First-principles data

Crystal & System & Functional & Remark & Result \\
\hline
otherwise H-passivated (110) surface of Ge & band of the Ge-H stretch of GeH bonded to three Ge (2 modes per cell) beside the reacting site before the step H2S(g) → SH* + H* (at two bonded surface atoms (bare Ge and bare Ge)), 1.4 nm² cell & DFT (PBEsol) & - & average length of the stretching bonds 1.555 Å \\
(101) surface of α-cristobalite SiO$_{2}$ with 4.9 Q³ silanols/nm² & band of the antisymmetric C-H stretch of CH3 bonded to N (the lower in wavenumber of 2 such; 3 modes per cell) at the reacting site after the step Zn-O-H* + Hf(NMe2)4 → Zn-O-Hf(NMe2)3* + HNMe2 (earlier: ZnMe2 binds at O-H and loses Me as CH4, then H2O replaces the grafted group's Me with OH, releasing CH4), 1.6 nm² cell & r2SCAN+rVV10 & the product may have lower forms & average length of the stretching bonds 1.101 Å; Cartesian interatomic force constant along the bond 27.4 eV/Å² \\
OH-covered monoclinic HfO$_{2}$($\bar{1}$11) (2.3 terminal OH nm⁻², 2.3 bridging OH nm⁻²) & band of the Si-Cl stretch of Cl bonded to Si (mixed with the skeletal bend at Si bonded to three Cl and two O; one mode per cell) at the reacting site after the step O-H* + SiCl4 → O-SiCl3* + HCl, 1.3 nm² cell & rev-vdW-DF2 & the product may have lower forms & average length of the stretching bonds 2.128 Å \\
bare Mo(110) & band of the antisymmetric C-H stretch of CH2 bonded to C and three Mo (one mode per cell) at the reacting site before the step Et* → CH2=CH2* + H* (earlier: Et is adsorbed alone), 1.1 nm² cell & DFT (PBEsol) & - & average length of the stretching bonds 1.145 Å \\
p(2×2)-O on Ru(0001) at a quarter monolayer in hcp hollows & band of the symmetric C-H stretch of CH3 bonded to In (2 modes per cell) at the reacting site after the step InMe3 → InMe2* + Me*, 1.0 nm² cell & DFT (PBEsol) & another conformer than in r2SCAN+rVV10; the product may have lower forms & average length of the stretching bonds 1.102 Å \\
(10$\bar{1}$0) surface of AlN with one NH$_{2}$ group bonded to each outermost aluminum and one hydrogen atom to each outermost nitrogen & band of the N-H stretch of NH bonded to three Al (one mode per cell) at the reacting site before the step N-H* + N-Hf(NH2)3* → (N)2Hf(NH2)2* + NH3 (earlier: HfCl4 binds at N-H and loses Cl as HCl, then NH3 replaces the grafted group's Cl with NH2, releasing HCl (three times)), 0.9 nm² cell & r2SCAN+rVV10 & - & average length of the stretching bonds 1.023 Å; Cartesian interatomic force constant along the bond 38.5 eV/Å² \\
hydroxyl-terminated hexagonal La$_{2}$O$_{3}$(0001) with a surface OH density of 10.0 nm⁻² & band of the La-O stretch of O bonded to Hf and three La (mixed with the La-O stretch of OH bonded to three La; the lower in wavenumber of 2 such; one mode per cell) at the reacting site after the step O-H* + O-HfCl3* → (O)2HfCl2* + HCl (earlier: HfCl4 binds at O-H and loses Cl as HCl), 1.2 nm² cell & rev-vdW-DF2 & one of several forms of this termination; the product may have lower forms & average length of the stretching bonds 2.597 Å \\
hydroxylated monoclinic ZrO$_{2}$($\bar{1}$11) slab carrying 4.5 bridging OH groups per square nanometer & band of the Hf-O stretch of O bonded to Hf and two Zr (one mode per cell) at the reacting site after the step O-H* + HfCl4 → O-HfCl3* + HCl, 1.3 nm² cell & rev-vdW-DF2 & the product may have lower forms & average length of the stretching bonds 2.019 Å \\
α-Al$_{2}$O$_{3}$(0001) surface without adsorbates & band of the antisymmetric C-H stretch of CH3 bonded to N (the lower in wavenumber of 2 such; 2 modes per cell) at the reacting site after the step SiMe2(NMe2)2 → SiMe2(NMe2)* + NMe2*, 1.4 nm² cell & DFT (PBEsol) & other bonds also changed, which the equation doesn't show; the product may have lower forms & average length of the stretching bonds 1.104 Å \\
otherwise H-passivated (110) surface of Si & band of the Si-N stretch of NH2 bonded to Si (one mode per cell) at the reacting site after the step NH3(g) → NH2* + H* (at two bonded surface atoms (bare Si and bare Si)), 1.3 nm² cell & r2SCAN+rVV10 & the product may have lower forms & average length of the stretching bonds 1.730 Å; Cartesian interatomic force constant along the bond 21.3 eV/Å² \\
amorphous InGaZnO4 with 6.9 OH per nm² & band of the Ga-O stretch of OH bonded to Ga and In (one mode per cell) at the reacting site after the step O-MoO2Cl* + H2O → O-MoO2(OH)* + HCl (earlier: MoO2Cl2 binds at O-H and loses Cl as HCl), 1.2 nm² cell & r2SCAN+rVV10 & one small patch, and a learned potential made the glass; the product may have lower forms & average length of the stretching bonds 1.898 Å; Cartesian interatomic force constant along the bond 9.8 eV/Å²; share of the assigned vibration in the band 71 % \\
β-Si$_{3}$N$_{4}$(0001) surface terminated with 6.0 NH$_{2}$ and 6.0 NH per nm² & band of the N-H stretch of weakly hydrogen-bonded NH bonded to two Si (one mode per cell) at the reacting site after the step N-H* + N-HfCl3* → (N)2HfCl2* + HCl (earlier: HfCl4 binds at N-H and loses Cl as HCl), 1.5 nm² cell & rev-vdW-DF2 & the product may have lower forms & average length of the stretching bonds 1.028 Å \\
W(110) with a (2×1) half-layer of O in threefold hollows & band of the Hf-O stretch of O bonded to Hf and two W (mixed with the W-O stretch of O bonded to Hf and two W; one mode per cell) at the reacting site after the step HfCl4 → HfCl3* + Cl*, 1.1 nm² cell & DFT (PBEsol) & the product may have lower forms & average length of the stretching bonds 1.977 Å \\
bare iridium (111) substrate & band of the antisymmetric C-H stretch of CH3 bonded to C (4 modes per cell) at the reacting site after the step ZnEt2 → ZnEt* + Et*, 1.0 nm² cell & rev-vdW-DF2 & the product may have lower forms & average length of the stretching bonds 1.106 Å \\
bare rhodium (111) substrate & band of the symmetric Rh-Al stretch of Al bonded to two C and three Rh (mixed with the motion of the slab's own bonds; one mode per cell) at the reacting site before the step Cl* + AlMe2* → AlMe2Cl (earlier: AlMe2Cl monomer dissociates at its bond to Cl), 1.0 nm² cell & r2SCAN+rVV10 & - & average length of the stretching bonds 2.453 Å; Cartesian interatomic force constant along the bond 4.7 eV/Å²; share of the assigned vibration in the band 55 % \\
bare Pt(111) & band of the antisymmetric Mo-Cl stretch of Cl bonded to Mo (one mode per cell) at the reacting site after the step MoO2Cl2 → MoOCl2* + O*, 1.1 nm² cell & DFT (PBEsol) & the product may have lower forms & average length of the stretching bonds 2.264 Å \\